- YbH4P2 in I41/amd: PBEsol enthalpy of formation -0.3 eV/atom
- WTaSiGe3 in C2: MS0 density of electronic states g(E) within roughly 0.2 eV on either side of the Fermi level 0.428 states/eV per atom
- CuNi in Pmma, on the lattice of CuPt: EAM (force field) B_0 89 GPa
- K2ZrPoO6 in P4/mmm, P4/mmm order with 67% unlike pairs: r2SCAN calculated density 5.586 g/cc, average distance from each atom to its closest neighbor 2.211 Å
- InGeTe2 in P4/mmm: r2SCAN volume 28 Å3/atom
- NpSe in Pm-3m: PBEsol+SOC magnetic moment per atom 2.1 μB/atom
- Al6Se5S in P3m1, +3% biaxial strain in the (0001) plane, other dimensions held: HSE06+D3 average distance from each atom to its closest neighbor 2.451 Å, shortest bond length from Se to its first coordination sphere 2.464 Å, d_max from Se to its first coordination shell 2.465 Å
- LuSeO3F in P-1, -0.5% biaxial strain in the (001) plane: r2SCAN volume 15 Å3/atom
- MnRe2O8 in P-3m1, +0.5% biaxial strain in the (0001) plane: OFR2 (remark: not the ground state) highest spin magnetic moment among all atomic sites 4.401 μ_B
- ZrTaGeSn in P3m1: OFR2 volume 21 Å3/atom
- V4GaPb in P4/mmm: r2SCAN calculated density 8.766 g/cc, average distance from each atom to its closest neighbor 2.615 Å, lattice parameter a 3.220 Å, c lattice constant 8.782 Å, ⟨d⟩ from the Pb site to its 10 NNs 2.891 Å
- Hf2VS2Se4 in Cm, +1% biaxial strain in the (001) plane: r2SCAN+D3(BJ) lattice parameter a 18.88 Å, lattice parameter b 3.645 Å, c lattice constant 5.993 Å, calculated density 6.345 g/cc, average distance from each atom to its closest neighbor 2.529 Å, shortest bond length from Se to its first coordination sphere 2.496 Å
- NbMoW4CN5 in Pm: r2SCAN+rVV10 density of electronic states g(E) within roughly 0.4 eV on either side of the Fermi level 0.420 states/eV per atom
- CoSn in Pm-3m, on the lattice of CoAl: PBEsol density of electronic states g(E) within roughly 0.2 eV on either side of the Fermi level 0.721 states/eV per atom, average Fermi velocity 4.061 10⁵ m/s, Voigt–Reuss–Hill shear modulus 123.3 GPa, Young's modulus (Voigt–Reuss–Hill average) 341.3 GPa, elastic constant C11 582.0 GPa, elastic constant C12 445.2 GPa
- Zn2Ge2PAs3 in P1, +2% uniaxial strain along [100], other dimensions held: r2SCAN average distance from each atom to its closest neighbor 2.392 Å, shortest bond length from As to its first coordination sphere 2.383 Å, d_max from As to its first coordination shell 2.548 Å
- HgSnS2 in Amm2, on the lattice of PbSnS2: HSE06 density of electronic states g(E) within roughly 0.2 eV on either side of the Fermi level 0.217 states/eV per atom, average Fermi velocity 5.747 10⁵ m/s
- Sc4AgGa2In in R-3m: PET-OMat-S (machine-learned potential) B_0 74 GPa
- AuTaF6 in P42/mcm: HSE06 (remark: without LO-TO splitting) maximum zone-center phonon frequency (no LO-TO splitting) 695 cm-1
- Cd3S2Te in Cm, +1.5% biaxial strain in the (001) plane: PBE0-1/3 calculated E_gap 2.6 eV
- Ge2Bi2S2Te3 in R3m: HSE06 calculated E_gap 0.8 eV
- Sc6TeO12 in R-3: LDA calculated minimum vertical band gap 3.697 eV
- Hf3TaSn2 in P-3m1, on the lattice of Ti3TaSn2: revTPSS density of electronic states g(E) within roughly 0.2 eV on either side of the Fermi level 0.486 states/eV per atom
- V2GaB in P63/mmc: BEEF-vdW volume 13 Å3/atom
- V2MoO6 in P-31m: revTPSS magnetic moment per atom 0.4 μB/atom